When the (100) KHI2 surface in I4/mcm (3.9 Å thick film) is calculated with vdW-DF3-opt1, the surface energy is 0.2 J/m2.
When SnAgScS3 in Cmcm is calculated with MACE-MPA-0 (machine-learned potential), the bulk modulus is 34 GPa.
When SnSrH6 in R-3 is calculated with HSE06+BSE, the reflectance at 589 nm is 18.64 % and the refractive index at 589 nm is 2.519.
We ran HSE on neutral antisite Ti on the Rh sublattice (Ti_{Rh}) in Cu4RhTi in F-43m (24-atom supercell) and found that its density of states within about 0.4 eV of the Fermi level is 0.542 states/eV per atom.
When Ba2IrAu in R3m is calculated with r²SCAN, the lattice constant a is 4.597 Å, the lattice constant c is 25.43 Å, the density is 7.106 g/cm³, the mean distance to the nearest neighbour is 2.999 Å and the mean distance from Au to its 3 nearest neighbours is 2.654 Å.
We ran HSE on the (10-11) surface of BaMg3 in P63/mmc (8.2 Å film) and found that its theoretical band gap is 0.0 eV.
When a substitutional As impurity at the Ge site (As_{Ge}) in Co2Mg2Ge in C2/m (1 of 6 replaced) is calculated with GGA-PBEsol, the lattice constant a is 8.318 Å, the lattice constant b is 8.317 Å, the lattice constant c is 4.194 Å, the mean distance from the doped site to its 4 nearest neighbours is 2.250 Å and the change in volume per atom is -0.019 %.
When Rh2LaO6 in P-31m is calculated with SOGGA, the density of states within about 0.4 eV of the Fermi level is 0.666 states/eV per atom, the spin polarisation near the Fermi level is -14.78 % and the largest spin moment on one atom is 0.687 μB.
When a neutral H interstitial (H_{i}) in ordered ZnSe0.125Te0.875 in P3m1 (pure-element reservoirs, 48-atom supercell) is calculated with GGA-PBEsol, the formation energy is 1.8 eV.
When TlNaKPO4 in I-4 is calculated with GGA-PBEsol, the mean electronic relative permittivity is 3.402, the long-wavelength refractive index (mean over directions) is 1.844 and the birefringence (extraordinary less ordinary index) is 0.057.
We ran PBEsol+DMFT on a substitutional Mn impurity at the Ti site (Mn_{Ti}) in NbTiSi2As2 in P4mm (1 of 4 replaced) and found that its largest lasting moment of a d shell in the paramagnet is 1.378 μB and its largest instantaneous moment of a d shell is 2.372 μB.
We ran HISS on the (010) NiRb4O4 surface in C2/m (12.7 Å thick film) and found that its magnetic moment is 0.2 μB/atom.